Calculated properties

Task: estimate the HSE06+D3(BJ) result for interstitial O near the interface of amorphous HfO2 on monolayer MoS2 (0.1 Å into the monolayer MoS2 from interface 1, bonded to 1 S at charge 0, bonded to 1 H + 1 Hf at charge -2) (remark: one site in one model; a metastable level; this method missed its lab check).
Answer: (0/-1) charge transition level above the VBM of monolayer MoS₂ 2.02 eV, thermodynamic (0/-1) charge-state transition level below the CB minimum of single-layer MoS₂ 0.10 eV, (0/-1) charge transition level above the a-HfO₂ VBM 2.84 eV and E_C − E_t (0/-1, a-HfO₂) 2.71 eV